Simulation summary

crystal & space group & system & method & dilatation ΔV/V [%] \\
\hline
wurtzite CdSe & - & at 6 GPa & LDA & -8.135 \\
ordered InTe$_{0.5}$Se$_{0.5}$ & #160 & at 2 GPa & r²SCAN+D3(BJ) & -6.416 \\
Ti3Co3GeSi2 & P-62m & at 6 GPa & GGA-PBEsol & -2.845 \\
GaB2N2P & P3m1 & at 10 GPa & LDA & -4.280 \\
Pb2NCl & R-3m & at 1 GPa & GGA-PBE & -1.805 \\
ordered YIn$_{0.5}$Ga$_{0.5}$O$_{3}$ & #187 & at 3 GPa & GGA-PBE & -1.908 \\
ZnCd$_{5}$S$_{5}$Se & #156 & at 1.5 GPa & GGA-PBE & -2.642 \\
calcium germanide (Ca$_{2}$Ge) & #194 & at 8 GPa & GGA-PBEsol & -13.90 \\
SrGeO$_{3}$ & #155 & at 10 GPa & GGA-PBE & -6.869 \\
Pb$_{5}$C$_{3}$Ge$_{2}$ & #160 & at 1 GPa & GGA-PBE & -2.236 \\
ordered LiTa$_{0.5}$Nb$_{0.5}$O$_{3}$ & #83 & at 6 GPa & GGA-PBE & -3.720 \\
NaInGeS4 & P63 & at 8 GPa & GGA-PBE & -21.40 \\
gold bismuth zirconium oxide (AuBiZr$_{2}$O$_{6}$) & #123 & at 1.5 GPa & GGA-PBEsol & -0.876 \\
SnGe$_{2}$Te$_{3}$ & #123 & at 8 GPa & r²SCAN & -12.00 \\
lead zirconium nitride (PbZrN$_{2}$) & #156 & at 6 GPa & PBE+D3(BJ) & -9.698 \\
CO$_{2}$ & #180 & at 6 GPa & r²SCAN & -2.179 \\
ordered Al$_{0.5}$Ga$_{0.5}$ & #123 & at 8 GPa & GGA-PBE & -9.423 \\
ZrPbO$_{2}$Se & #123 & at 2.5 GPa & GGA-PBEsol & -2.274 \\
trirutile Ta$_{2}$MgO$_{6}$ & - & at 8 GPa & GGA-PBEsol & -3.807 \\
hcp Co & P63/mmc & at 10 GPa & GGA-PBEsol & -3.603 \\
ordered In$_{0.75}$Ga$_{0.25}$AlO$_{3}$ & #146 & at 5 GPa & GGA-PBEsol & -2.466 \\
strontium zirconium ruthenium oxide (Sr$_{2}$ZrRuO$_{6}$) & #123 & at 2 GPa & GGA-PBE & -1.269 \\
SnMgO2 & P4mm & at 8 GPa & r²SCAN+D3(BJ) & -17.85 \\
Ni2AsSb & P-6m2 & at 8 GPa & GGA-PBEsol & -4.909 \\
yttrium aluminum nitride (YAl$_{7}$N$_{8}$) & #123 & at 3 GPa & GGA-PBEsol & -1.283 \\
ordered GaTe$_{0.5}$Se$_{0.5}$ & #187 & at 8 GPa & PBE+D3(BJ) & -14.92 \\
rutile NbO$_{2}$ & - & at 6 GPa & r²SCAN & -2.183 \\
ordered Sn$_{0.2}$Ge$_{0.8}$Te & #139 & at 2 GPa & GGA-PBE & -3.883 \\
Co-Ag-Cu compound CoAg$_{3}$Cu$_{2}$ & #99 & at 3 GPa & GGA-PBE & -2.451 \\
lithium copper chloride (Li$_{2}$CuCl$_{3}$) & #164 & at 6 GPa & GGA-PBEsol & -9.652 \\
trigonal Te & #152 & at 3 GPa & PBE+D3(BJ) & -6.898 \\
CdPbSeTe & #160 & at 3 GPa & r²SCAN & -4.870 \\